Simulation summary

RPA on r2SCAN's orbitals run on surplus Li atom in BPSG with three B and two P atoms per 14 Si atoms, q = +1, mean over supercells (remark: not checked against measurements; the glass is a bond-switching model; from 1 of 2 cells) finished: change from r2SCAN in the barrier to migrate 10 Å from its lowest site = 0.01 eV
RPA on r2SCAN's orbitals run on added K atom in a-SiCN:H (H content 21 at.%), q = +1, mean over supercells (remark: not checked against measurements; the glass is a bond-switching model; the guest binds to a flaw of the glass in some cells; a lower path may be missing; from 1 of 2 cells) finished: change from r2SCAN in the barrier to migrate 10 Å from its lowest site = -0.02 eV
RPA on r2SCAN's orbitals run on Al atom inserted into amorphous LaAlO3, q = +1, mean over supercells (remark: not checked against measurements; a learned potential made the glass; a saddle is unconfirmed; from 1 of 2 cells) finished: change from r2SCAN in the barrier to migrate 10 Å from its lowest site = 0.12 eV
RPA on r2SCAN's orbitals run on Al atom inserted into amorphous Al3O3N, q = +1, mean over supercells (remark: not checked against measurements; a learned potential made the glass; charge or spin leaves the guest in some cells; a lower path may be missing; from 1 of 2 cells) finished: change from r2SCAN in the barrier to migrate 10 Å from its lowest site = -0.03 eV